| formula | system | theory | mass-weighted lattice relaxation ΔQ between the 0 and -1 charge states [amu^½ Å] | largest single-atom relaxation between charge states 0 and -1 [angstrom] |
|---|---|---|---|---|
| m-HfO2 | interstitial Fe, net spin 2 μB at charge 0 and 1 μB at charge -1 | HISS | 2.99 | 0.21 |